The (100) surface of Mg4RhNi (I422, No. 97) (12.4 Å thin film) was studied in DFT (r2SCAN), where its surface energy γ equals 1.47 J m-2.

Within DFT-PBEsol, the (11-20) surface of η-Ti3N2 (8.9 Å thin film) is found to have a surface energy γ of 2.88 J m-2.